When PdPtGe [No. 6] (+1.6% equibiaxial strain in (010), other strain components zero) is calculated with GGA-PBE, the DOS within ~0.2 eV of E_F is 0.250 states/eV per atom, the energy difference ΔE with respect to the unstrained lattice is 8.414 meV atom⁻¹ and the mean in-plane normal stress in the tension-positive convention is 5.395 GPa.